{"compound": "IrY5LaSe2", "space_group": "Amm2, No. 38", "method": "hybrid DFT (HSE06)", "theoretical band gap [eV]": 0.0}
{"compound": "VAg3SSe3", "space_group": "R3m, No. 160", "method": "DFT (r2SCAN)", "theoretical band gap [eV]": 0.7}
{"compound": "MgCa2S3", "space_group": "P-3m1, No. 164", "method": "hybrid DFT (HSE06)", "theoretical band gap [eV]": 3.5}
{"compound": "SnC2N2Se2", "space_group": "P-1", "system": "at 2 GPa", "method": "vdW-DF", "theoretical band gap [eV]": 2.2}
{"compound": "CuAuInAlTe4", "space_group": "I-4", "system": "+1.6% biaxial strain in the (110) plane, other dimensions held", "method": "hybrid DFT (HSE06)", "theoretical band gap [eV]": 0.6}
{"compound": "Sc2GeSe4", "space_group": "P1, No. 1", "system": "P1-type order, 61% pairs of dissimilar atoms", "method": "DFT (r2SCAN)", "theoretical band gap [eV]": 0.8}
{"compound": "Al2In4NAs5", "space_group": "P3m1, No. 156", "system": "(0001) plane strained biaxially by -3%, remaining dimensions unchanged", "method": "PBE0", "remark": "doubtful: the run may have ended in a false, metastable or unconverged electronic or spin state", "theoretical band gap [eV]": 0.6}
{"compound": "NaLi2LaBi2", "space_group": "P-3m1", "method": "optB86b-vdW", "theoretical band gap [eV]": 0.3}
{"compound": "SnTiS2Se2", "space_group": "Cm, No. 8", "system": "-1.6% uniaxial deformation along [010]", "method": "DFT (r2SCAN)", "theoretical band gap [eV]": 0.0}
{"compound": "SnTl2F2Cl4", "space_group": "C2/m, No. 12", "system": "(001) plane strained biaxially by +2%", "method": "hybrid DFT (HSE06)", "theoretical band gap [eV]": 4.0}
{"compound": "HgPd2MgSr", "space_group": "I-4m2, No. 119", "method": "LDA (VWN)", "theoretical band gap [eV]": 0.0}
{"compound": "Pd8Pt", "space_group": "I4/mmm, No. 139", "method": "SOGGA11", "theoretical band gap [eV]": 0.0}